Computed values

ordered Mg0.75Cd0.25Te (P-43m, #215), niobium-on-cadmium substitution, alloy with an ordered atomic arrangement; DD-RSH-CAM; minimum Nb–Te interatomic distance in charge state +2 2.67 Å; off-centre displacement of the Nb atom at charge +2 0.01 Å; minimum Nb–Te interatomic distance in charge state +1 2.77 Å; off-centre displacement of the Nb atom at charge +1 0.01 Å; minimum Nb–Te interatomic distance in charge state 0 2.83 Å; off-centre displacement of the Nb atom at charge 0 0.16 Å